Computed values

| Compound | System | Theory | Remark | Result |
|---|---|---|---|---|
| clean W(110) | reaction [C6H6N]* + MoF6 → F* + [C6H6N]MoF5* at a full inhibitor layer of aniline (bound by aniline → C6H6N* + ½ H2; 2.7 per nm²), 1.48 nm² cell, gas at 10 Pa | transition-state theory on rev-vdW-DF2//r²SCAN+rVV10 | not checked against measurements; an unconfirmed saddle; with estimated vibrations | log k (base 10, k in s⁻¹) for the surface reaction from the adsorbed state at 400 °C 4.9 |
| amorphous HfO2 film surface with an areal OH density of 6.7/nm² | reaction Si3H8 → SiH(SiH3)2* + H*, 1.19 nm² cell, gas at 10 Pa | transition-state theory on HSE06-D3(BJ)//r²SCAN+rVV10 | r2SCAN+rVV10 missed its lab check on sticking probabilities; one patch of a glass that a learned potential made; with estimated vibrations | log k (base 10, k in s⁻¹) for the surface reaction from the adsorbed state at 250 °C 0.9 |
| clean Cu(111) | reaction [C6H6N]* + Si2Cl6 → Cl* + [C6H6N]Si(SiCl3)Cl2 at a full inhibitor layer of aniline (bound by aniline → C6H6N* + ½ H2; 5.4 per nm²), less one molecule per cell,, 1.48 nm² cell, gas at 10 Pa | transition-state theory on rev-vdW-DF2//r²SCAN+rVV10 | not checked against measurements; a higher saddle may lie on the way; a lower path may exist; from a constrained structure, not a true saddle; the top may be a constrained point on the way into the layer; with estimated vibrations | log k (base 10, k in s⁻¹) for the surface reaction from the adsorbed state at 400 °C -7.1 |
| methylated amorphous SiO2 with 2.8 Si-CH3/nm² and 1.4 OH/nm² (model of SiOCH) | reaction O-H* + Ru(EtCp)(dmpd) → O-Ru(EtCp)* + Hdmpd (Ru(EtCp)(dmpd) = (2,4-dimethylpentadienyl)(ethylcyclopentadienyl)ruthenium) at a full inhibitor layer of bis(dimethylamino)dimethylsilane (bound by SiMe2(NMe2)2 + H* → SiC4H12N* + C2H7N; 0.7 per nm²), 1.45 nm² cell, gas at 10 Pa | transition-state theory on rev-vdW-DF2//r²SCAN+rVV10 | not checked against measurements; a spectator ligand has slipped on or left its metal; from a constrained structure, not a true saddle; one patch of a glass that a learned potential made; the slab may have a lower form; the top may be a constrained point on the way into the layer; with estimated vibrations | log k (base 10, k in s⁻¹) for the surface reaction from the adsorbed state at 250 °C -3.4; log10 of the rate constant of the reverse reaction in s⁻¹ at 250 °C 5.9 |
| bare TiN(100) surface | reaction [C6H6N]* + RuCpEt(CO)2 → [C6H6N]Ru(C5H5)Et(CO)* + CO (RuCpEt(CO)2 = dicarbonyl(cyclopentadienyl)(ethyl)ruthenium) at a full inhibitor layer of aniline (bound by aniline → C6H6N* + ½ H2; 4.5 per nm²), less one molecule per cell,, 1.78 nm² cell, gas at 10 Pa | transition-state theory on rev-vdW-DF2//r²SCAN+rVV10 | not checked against measurements; from a constrained structure, not a true saddle; with estimated vibrations | log k (base 10, k in s⁻¹) for the surface reaction from the adsorbed state at 250 °C -19.2 |
| bare Ru(0001) | reaction [C2H2O2]H* + RuO4 → [C2H2O2]ORuO2(OH)* at a full inhibitor layer of acetic acid (bound by AcOH → C2H3O2* + ½ H2; 7.6 per nm²), 1.57 nm² cell, gas at 10 Pa | transition-state theory on rev-vdW-DF2//r²SCAN+rVV10 | not checked against measurements; each molecule is taken to wait as the bound ion; from a constrained structure, not a true saddle; the adsorbed precursor is ionized, so this holds only at about one per cell; with estimated vibrations | log k (base 10, k in s⁻¹) for the surface reaction from the adsorbed state at 250 °C -1.6 |